Simulation summary

an antiparallel bilayer of BN midway between Ab Ba and Ab Cb stacking, sites lettered from the bottom, anions in capitals by rev-vdW-DF2 (remark: not checked against measurements; sensitive to the choice of valence shells) -> energy relative to Ab Ba stacking 5.17 meV per unit cell, interlayer spacing between the facing atomic planes 3.340 Å